Calculated properties

| Formula | Case | Theory | Remark | Result |
|---|---|---|---|---|
| InGaZnO4 with an amorphous structure | H atom (neighbours Zn at 1.73 Å (which has 4 O); nearest O at 2.42 and 2.46 Å) with the most spin in its sphere at interstitial H (charge 0; as H on metal; nearest metals Zn at 1.7 Å, Zn at 2.7 Å, Zn at 2.8 Å, Ga at 2.9 Å and Zn at 3.0 Å) | LAK on r2SCAN geometries | a learned potential made the glass; this form is never the stable one in HSE06 | isotropic hyperfine coupling a_iso(¹H) 1030 MHz; principal value of A(¹H) with the smallest magnitude 1030 MHz; second-strongest principal hyperfine coupling to the hydrogen-1 nucleus 1030 MHz; ¹H hyperfine interaction along the principal axis of strongest coupling 1032 MHz |
| ionizing electron–La(SH)2 collision producing La(SH) + SH⁺ + 2e in the gas phase | - | r2SCAN-D4//ωB97X-D3(BJ) | not checked against measurements | 0 K thermochemical threshold energy 14.13 eV |